DFT results

Q: What does PET-OMat-S (machine-learned potential) give for SrCa₅O₆ (C2/m, monoclinic)?
A: The bulk modulus B_0 is 98 GPa.

Q: What does DFT-r2SCAN give for SbAsN₆ (R3, rhombohedral) (uniaxial [112̄0] strain of +1.5%, laterally clamped)?
A: The average nearest-neighbor distance ⟨d_NN⟩ is 1.579 Å, the distance from antimony to the closest atom in its first coordination shell is 2.167 Å and the largest Sb–ligand distance in the first coordination shell is 2.178 Å.